Calculated properties

At the DFT (LDA) level, the scandium indium selenide ScInSe3 [P3m1] (remark: doubtful: it includes the strain energy of another functional's geometry) shows an enthalpy of formation of -1.08 eV atom⁻¹.
At the DFT-PBEsol level, the point defect Si_Ga in Cr-Ga compound Cr3Ga [Pm-3n] (1-in-8 replacement) shows a density of states N(E) averaged over approximately EF ± 0.4 eV of 0.659 states/eV per atom.
At the DFT-PBEsol level, the point defect F_i⁰ in nickel oxide NiO [R-3m] (28-atom host supercell) shows a maximum displacement of a host atom from its unrelaxed position of 1.062 Å.
According to DFT-r2SCAN, the (010) surface of RbInBr4 [P21/c] (10.8 Å film) has an electron affinity χ of 4.22 eV.
According to DFT (LDA), Ge2S5Sb2 [P-3m1] has a calculated minimum direct band gap of 0.330 eV.
According to PBE0@PBE, GaAs [R-3m] has a calculated band gap of 1.31 eV. In the lab, GaAs (phase not stated) shows a band gap of 1.43 eV (E0 gap).
At the DFT-PBEsol level, Br5ClCs2Te [I4mm] shows a transverse acoustic velocity vT in polycrystalline form of 1.205 km s⁻¹ and an elastic Debye temperature θD of 121.8 K.
According to DFT-PBEsol, Mn substituting for Fe in a sheet of H2FeO2 (1 in 7) has a net μ_spin per cell of 29 μ_B and a largest local magnetic moment (spin contribution) of 4.453 μ_B.
According to DFT-PBEsol, the point defect Kr_i⁰ in lanthanum cerium chloride LaCeCl6 [P-6] (24-atom cell, μi = μi(pure element)) has a formation enthalpy of 1.38 eV.
According to DFT-r2SCAN, the point defect V_Al⁰ (5-fold site) in Sr-Al compound SrAl4 [I4/mmm] (45-atom supercell, Al-rich conditions) (remark: doubtful) has a formation enthalpy of 1.18 eV.
According to PBE+D3(BJ), a neutral Se vacancy (site 3 of 3) in W2SSe3 [P3m1] (24-atom cell, from the pure elements) has a formation enthalpy of 3.02 eV.
At the AM05 level, the point defect Mo_Zr⁰ in Mo2Zr Laves phase (24-atom supercell, Zr-rich conditions) (remark: doubtful: it includes the strain energy of another functional's geometry) shows a formation enthalpy of 2.06 eV.
At the DFT-HSE06 level, a sheet of magnesium aluminum hydride MgAl2H8 [P-3m1] (2L) shows an electron affinity χ of 2.75 eV.
At the DFT-r2SCAN level, a (0 1 0) slab of titanium niobium germanide TiNbGe2 [Cmmm] (9.4 Å thick) (remark: doubtful: it includes the strain energy of another functional's geometry) shows a specific surface energy of 1.05 J m-2.
According to PET-OMAD-S (machine-learned potential), the point defect V_S⁰ (next to 1 Cd and 3 Mg) in ordered Mg0.5Cd0.5S [P3m1] (36-atom cell, μi = μi(pure element)) has a formation enthalpy of 3.50 eV.
At the rSCAN level, the rock-salt PbSe (0 0 1) surface (9.4 Å thick) shows an electron affinity χ of 3.64 eV. As measured, PbSe (Fm-3m) has an electron affinity of 4.2 eV.
According to DFT-PBE, Sn2SiGeO8 [Immm] has an enthalpy of formation of -1.62 eV atom⁻¹.
At the AM05 level, the wurtzite AlSb (10-10) surface (3.8 Å thick) shows an ionization energy of 5.04 eV. As measured, AlSb (F-43m) has an ionisation energy of 5.2 eV.
At the DFT-PBEsol level, Mo substituting for Zr in ZrTi2N3 [P-3m1] (1 in 4) shows an a of 3.036 Å, a c lattice constant of 7.503 Å, a doped-site bond distance d_avg, averaged over the 6 nearest neighbours of 2.221 Å and a volumetric strain based on volume per atom of -1.621 %.
According to PBEsol+D3(BJ), In substituting for Cd in CdCl2 [P-4m2] (1 in 8) has a net μ_spin per cell of 0.925 μ_B and a largest local magnetic moment (spin contribution) of 0.297 μ_B.
According to DFT-PBEsol, the point defect Mn_Mo in ordered W0.5Mo0.5Pt [Pmm2] (1-in-8 replacement) has a ΔE_sub of 0.35 eV.
According to DFT-PBEsol, the L10 CoPt (1 1 0) surface [P4/mmm] (11.4 Å thick) (remark: doubtful: it includes the strain energy of another functional's geometry) has a specific surface energy of 2.57 J m-2.
According to r²SCAN+rVV10, a (1 0 0) slab of O2V(R) (11.3 Å thick) has a magnetization M of 0.33 Bohr magnetons per atom.
At the revPBE+D3(BJ) level, the ordered Ga0.5Al0.5P (11-20) surface [P3m1] (9.7 Å thick) shows an electron affinity χ of 3.87 eV.